Calculated properties

amorphous SiO2 with 4.1 OH per nm², reaction [CH3O3S]* + HfCl4 → Cl* + [CH3O3S]HfCl3 at a full inhibitor layer of methanesulfonic acid (bound by MeSO3H + OH* → CH3SO3* + H2O; 3.4 per nm²), 1.45 nm² cell, gas at 10 Pa by transition-state theory on optB88-vdW//r²SCAN+rVV10 (remark: not checked against measurements; one patch of a glass that a learned potential made; the slab has a lower form; with estimated vibrations) → Arrhenius activation energy of the reaction from the adsorbed state (250 °C) 1.30 eV, log10 of the rate constant of the reaction from the adsorbed state in s⁻¹ (250 °C) 0.6, log10 of the reverse rate constant in s⁻¹ (250 °C) 5.1, Arrhenius activation energy of desorption of the gaseous product (250 °C) 1.35 eV, log10 of the rate constant of desorption of the gaseous product in s⁻¹ (250 °C) 7.4, log10 of the reaction probability per collision (250 °C) -6.3
β-Si3N4(0001) with 6.0 OH and 6.0 NH per nm², carrying the product of O-H* + MoO2Br2 → O-MoO2Br* + HBr, reaction MoO2Br* + H2 → MoHO2* + HBr, 1.50 nm² surface unit cell, gas-phase pressure of 10 Pa by transition-state theory on rev-vdW-DF2//r²SCAN+rVV10 (remark: not checked against measurements; the reference surface relaxed to a lower form; the slab has a lower form) → Arrhenius activation energy of the reaction from the adsorbed state (250 °C) 1.38 eV, log10 of the rate constant of the reaction from the adsorbed state in s⁻¹ (250 °C) -3.2, log10 of the reverse rate constant in s⁻¹ (250 °C) 10.2, Arrhenius activation energy of desorption of the gaseous product (250 °C) 0.17 eV, log10 of the rate constant of desorption of the gaseous product in s⁻¹ (250 °C) 13.0, log10 of the reaction probability per collision (250 °C) -16.6